Calculated properties

DFT (r2SCAN) gives tetragonal Ni2AgGa2 (P4/mbm, no. 127) an unscreened free-carrier plasma energy ħω_p of 5.20 eV, a smallest principal Drude plasma energy ħω_p of 4.94 eV, a lowest plasmon frequency of 14.11 eV, a solar energy absorption of an opaque layer of 44 %, a visible light transmittance of a 10 nm film of 23 % and a hyperbolic spectral bandwidth Δ(ħω) of 0.00 eV.
DFT (r2SCAN) predicts that tetragonal ScHfIn6 (P4/mmm, no. 123) has an unscreened free-carrier plasma energy ħω_p of 5.40 eV, a smallest principal Drude plasma energy ħω_p of 5.32 eV, a lowest plasmon frequency of 12.43 eV, a plasmonic FOM (−Re ε/Im ε) at 633 nm of 0.29, a solar energy absorption of an opaque layer of 32 % and a visible light transmittance of a 10 nm film of 18 %.
DFT (r2SCAN) gives PdCd2Ga (P63/mmc) an unscreened free-carrier plasma energy ħω_p of 6.39 eV, a smallest principal Drude plasma energy ħω_p of 3.93 eV, a lowest plasmon frequency of 11.56 eV, a plasmonic FOM (−Re ε/Im ε) at 633 nm of 0.14, a solar energy absorption of an opaque layer of 34 % and a visible light transmittance of a 10 nm film of 17 %.
DFT (r2SCAN) gives CaCuIn (P-62m) an unscreened free-carrier plasma energy ħω_p of 5.06 eV, a smallest principal Drude plasma energy ħω_p of 4.55 eV, a lowest plasmon frequency of 2.70 eV, an optical transparency window width ΔE above the plasmon of 0.00 eV, a plasmonic FOM (−Re ε/Im ε) at 633 nm of 0.54 and a solar energy absorption of an opaque layer of 32 %.
DFT (r2SCAN) predicts that Pd2Au2In3 (Cmmm) has an unscreened free-carrier plasma energy ħω_p of 6.91 eV, a smallest principal Drude plasma energy ħω_p of 6.20 eV, a lowest plasmon frequency of 11.00 eV, a plasmonic FOM (−Re ε/Im ε) at 633 nm of 1.0, a solar energy absorption of an opaque layer of 26 % and a visible light transmittance of a 10 nm film of 35 %.
DFT (r2SCAN) predicts that Ca2Zn2In (C2/m) has an unscreened free-carrier plasma energy ħω_p of 3.75 eV, a smallest principal Drude plasma energy ħω_p of 2.96 eV, a lowest plasmon frequency of 10.92 eV, a plasmonic FOM (−Re ε/Im ε) at 633 nm of 0.61, a solar energy absorption of an opaque layer of 35 % and a visible light transmittance of a 10 nm film of 33 %.
DFT (r2SCAN) predicts that La2CCl (R-3m) has an unscreened free-carrier plasma energy ħω_p of 3.50 eV, a smallest principal Drude plasma energy ħω_p of 1.77 eV, a lowest plasmon frequency of 11.34 eV, an interband absorption edge of 0.40 eV, a solar energy absorption of an opaque layer of 65 % and a visible light transmittance of a 10 nm film of 66 %.
DFT (r2SCAN) predicts that RuPt3 (P4/mmm) has an unscreened free-carrier plasma energy ħω_p of 7.00 eV, a smallest principal Drude plasma energy ħω_p of 5.99 eV, a plasmonic FOM (−Re ε/Im ε) at 633 nm of 0.99, a solar energy absorption of an opaque layer of 20 %, a visible light transmittance of a 10 nm film of 13 % and a hyperbolic spectral bandwidth Δ(ħω) of 0.00 eV.